According to r2SCAN, Al6ZnPdBa2 [R-3m] has a quadrupole coupling size (Pd) of 6.96 MHz, a highest NQR line (Pd) of 2.09 MHz, a field gradient Vzz (Zn) of -1.15 ×10²¹ V/m², a field gradient's asymmetry (Zn) of 0.00, a quadrupole coupling size (Zn) of 3.39 MHz and a highest NQR line (Zn) of 1.02 MHz.
According to r2SCAN, Pd2RuLa4 [C2/m] has a quadrupole coupling size (Pd) of 100 MHz and a highest NQR line (Pd) of 27.0 MHz.
According to r2SCAN, SrLaCu4 [Pmmm] has a quadrupole coupling size (La) of 22.4 MHz and a highest NQR line (La) of 4.81 MHz.
According to r2SCAN+U, Sr4ScMoO8 [P2/m] has a quadrupole coupling size (Mo) of 7.37 MHz and a highest NQR line (Mo) of 2.10 MHz.
According to r2SCAN, TaPdZn2 [P4/mmm] has a quadrupole coupling size (Pd) of 43.2 MHz, a highest NQR line (Pd) of 13.0 MHz, a field gradient Vzz (Zn) of -2.48 ×10²¹ V/m², a field gradient's asymmetry (Zn) of 0.00, a quadrupole coupling size (Zn) of 7.32 MHz and a highest NQR line (Zn) of 2.20 MHz.
At the r2SCAN+rVV10 level, CeLi2Rb2Se4 [C2/m] shows a quadrupole coupling size (Li) of 0.040 MHz, a highest NQR line (Li) of 0.021 MHz, a field gradient Vzz (Ce) of 7.46 ×10²¹ V/m² and a field gradient's asymmetry (Ce) of 0.11.
According to r2SCAN, Pt2MnSr2 [Immm] has a quadrupole coupling size (Mn) of 65.4 MHz and a highest NQR line (Mn) of 17.6 MHz.
At the r2SCAN+rVV10 level, CsSbBr6 [C2/m] shows a quadrupole coupling size (Sb) of 35.1 MHz and a highest NQR line (Sb) of 10.5 MHz.
According to r2SCAN+rVV10, BiSn4SbTe2 [P2/m] has a quadrupole coupling size (Sb) of 41.1 MHz and a highest NQR line (Sb) of 11.9 MHz.
At the r2SCAN level, BaIn2As2O7 [R32] shows a quadrupole coupling size (In) of 170 MHz, a highest NQR line (In) of 28.4 MHz, a field gradient Vzz (As) of -24.5 ×10²¹ V/m², a field gradient's asymmetry (As) of 0.00, a quadrupole coupling size (As) of 184 MHz and a highest NQR line (As) of 92.0 MHz.
According to r2SCAN, Al2ZnAg8 [C2/m] has a quadrupole coupling size (Al) of 2.11 MHz and a highest NQR line (Al) of 0.633 MHz.
At the r2SCAN level, Os3BaCs2O12 [R-3m] shows a quadrupole coupling size (Ba) of 11.3 MHz and a highest NQR line (Ba) of 5.67 MHz.
According to r2SCAN, InZr4GeC2 [P-6m2] has a quadrupole coupling size (Ge) of 107 MHz, a highest NQR line (Ge) of 17.8 MHz, a field gradient Vzz (C) of 0.13 ×10²¹ V/m² and a field gradient's asymmetry (C) of 0.00.
According to r2SCAN+rVV10, Rb2Ca2USe6 [C2/m] has a quadrupole coupling size (Ca) of 0.651 MHz, a highest NQR line (Ca) of 0.139 MHz, a field gradient Vzz (U) of 2.63 ×10²¹ V/m² and a field gradient's asymmetry (U) of 0.29.
At the r2SCAN+rVV10 level, PmBaLiSe3 [P21/m] shows a quadrupole coupling size (Ba) of 16.4 MHz and a highest NQR line (Ba) of 8.64 MHz.
According to r2SCAN+rVV10, C8H2Br4S2 [C2/c] has a quadrupole coupling size (S) of 30.1 MHz and a highest NQR line (S) of 16.1 MHz.
At the r2SCAN level, Al2Pt5Ge [Pbam] shows a quadrupole coupling size (Ge) of 42.9 MHz and a highest NQR line (Ge) of 6.85 MHz.
At the r2SCAN level, InHf6N [R-3] shows a quadrupole coupling size (In) of 73.1 MHz, a highest NQR line (In) of 12.2 MHz, a field gradient Vzz (N) of 0.75 ×10²¹ V/m², a field gradient's asymmetry (N) of 0.00, a quadrupole coupling size (N) of 0.369 MHz and a highest NQR line (N) of 0.277 MHz.
According to r2SCAN, TiCu4S4 [I-42m] has a quadrupole coupling size (S) of 2.44 MHz and a highest NQR line (S) of 1.22 MHz.
At the r2SCAN level, TaTiC [C2/m] shows a quadrupole coupling size (Ta) of 788 MHz, a highest NQR line (Ta) of 167 MHz, a field gradient Vzz (C) of -0.37 ×10²¹ V/m² and a field gradient's asymmetry (C) of 0.94.
According to r2SCAN+rVV10, C3H9SBr [P21/m] has a quadrupole coupling size (Br) of 6.33 MHz and a highest NQR line (Br) of 3.58 MHz.
At the r2SCAN level, TiTa2V2B6 [Cmmm] shows a quadrupole coupling size (Ta) of 536 MHz, a highest NQR line (Ta) of 114 MHz, a field gradient Vzz (V) of 1.55 ×10²¹ V/m², a field gradient's asymmetry (V) of 0.55, a quadrupole coupling size (V) of 1.95 MHz and a highest NQR line (V) of 0.405 MHz.
At the r2SCAN level, In2AuSc [P4/mmm] shows a quadrupole coupling size (In) of 205 MHz and a highest NQR line (In) of 33.5 MHz.
According to r2SCAN, Al4CuCoY2 [Amm2] has a quadrupole coupling size (Cu) of 17.4 MHz and a highest NQR line (Cu) of 8.83 MHz.